First-principles data

HNMe2 adsorbed on α-cristobalite SiO2(101) with 2.4 OSiMe3 and 2.4 OH per nm², coverage 0.61 per nm², intact
functional: HSE06-D3//r2SCAN+rVV10
remark: not checked against measurements; distant slab atoms move, so it may depend on the cell's size; one of several forms of this termination
E_slab+ads − E_slab − E_ads,free: -0.66 eV